First-principles data

DFT (r2SCAN) run on orthorhombic AlNiPt2Zn2Zr3 (Amm2) finished: per-atom electron population of the occupied Zn(3d) states = 9.9, occupied Zn 3d band centre relative to E_F = -7.22 eV, per-atom electron population of the occupied Al(3p) states = 2.6, occupied Al 3p band centre relative to E_F = -3.13 eV
DFT (r2SCAN) run on β-ZnP2 (P21/c) finished: average Bader volume of Zn = 15.0 Å3, average Bader volume of P = 21.9 Å3
r²SCAN+rVV10 run on tetragonal La6N2Zn (I4/mmm) finished: unscreened Drude ħω_p = 3.66 eV, lowest bare plasma energy over all polarisations = 3.05 eV, lowest plasmon energy = 11.13 eV, −ε_1/ε_2 at 633 nm = 0.86, solar-weighted absorptance of an optically thick sample = 35 %, light transmittance τ_v of a 10 nm layer = 37 %
DFT (r2SCAN) run on TlCuCl2F (I4/mcm) finished: convex hull distance ΔE_hull = 9 meV/atom, cohesive energy E_c = 3.15 eV atom⁻¹, volumetric mass density = 5.63 g/cm³, ΔH_f (incl. SOC) = -1.219 eV atom⁻¹
DFT (r2SCAN) run on orthorhombic IO2PbSb (Cmcm) finished: d_NN(Sb–O) = 2.12 Å, d_NN(Pb–O) = 2.55 Å, d_NN(Pb–I) = 3.40 Å
r²SCAN+rVV10 run on BaCoSb2 (Cmcm) finished: per-atom electron population of the occupied Ba(5p) states = 6.0, occupied Ba 5p band centre relative to E_F = -13.61 eV, per-atom electron population of the occupied Co(3d) states = 8.0, occupied Co 3d band centre relative to E_F = -1.73 eV, per-atom electron population of the occupied Sb(5s) states = 1.7, occupied Sb 5s band centre relative to E_F = -9.51 eV
r²SCAN+rVV10 run on Ta4SiTe4 (Pbam) finished: V_zz(Si) = 2.86 ×10²¹ V/m², η_Q(Si) = 0.10
DFT (r2SCAN) run on CuNi3Se4 (P-4m2) finished: elastic constant C11 = 92.3 GPa, elastic constant C12 = 71.7 GPa, elastic constant C13 = 71.1 GPa, elastic constant C33 = 90.9 GPa, elastic constant C44 = 21.8 GPa, elastic constant C66 = 10.3 GPa
r²SCAN+rVV10 run on orthorhombic Bi4MgNi2 (Cmcm) finished: imaginary part of the dielectric constant due to interband transitions at 3 eV = 15, imaginary part of the dielectric constant due to interband transitions at 5 eV = 8.3
DFT (r2SCAN) run on tetragonal LaRh2Sn2 (P4/nmm) finished: (ρλ)_max (worst transport axis) = 39.9 ×10⁻¹⁶ Ω m²
DFT (r2SCAN) run on cubic Bi7C12La21Mn8 (Fm-3m) finished: relative change in magnetic moment per unit volumetric strain, (dM/M)/(dV/V) = 1.60, B = 54.8 GPa
DFT (r2SCAN) run on hexagonal Ca5Si7 (P-62m) finished: elastic constant C11 = 114 GPa, elastic constant C12 = 32.7 GPa, elastic constant C13 = 33.2 GPa, elastic constant C33 = 135 GPa, elastic constant C44 = 27.7 GPa
DFT (r2SCAN) run on triclinic Ge7Si9 (P1) finished: convex hull distance ΔE_hull = 9 meV/atom, cohesive energy E_c = 4.31 eV atom⁻¹, volumetric mass density = 3.73 g/cm³
DFT (r2SCAN) run on orthorhombic Cu2GaZr2 (Immm) finished: Zr 4d contribution to N(E_F) in states per eV per Zr atom = 1.30, Cu 3d contribution to N(E_F) in states per eV per Cu atom = 0.15, Ga 4s contribution to N(E_F) in states per eV per Ga atom = 0.030, Ga 4p contribution to N(E_F) in states per eV per Ga atom = 0.32
DFT (r2SCAN) run on triclinic K2Ni2S4Zr (P-1) finished: mean atoms-in-molecules (AIM) charge on K = 0.80 e, mean atoms-in-molecules (AIM) charge on Ni = 0.45 e, mean atoms-in-molecules (AIM) charge on Zr = 2.12 e, mean atoms-in-molecules (AIM) charge on S = -1.16 e
DFT (r2SCAN) run on CoRuRh6 (P4/mmm) finished: V/N = 13 Å3/atom